Simulation summary

Crystal & Symmetry & Theory & ⟨V_Bader⟩(La) [Å^3] & ⟨V_Bader⟩(Ni) [Å^3] & ⟨V_Bader⟩(C) [Å^3] \\
\hline
tetragonal La2Ni5C3 & P4/mbm, #127 & r²SCAN & 20.0 & 13.5 & 10.1 \\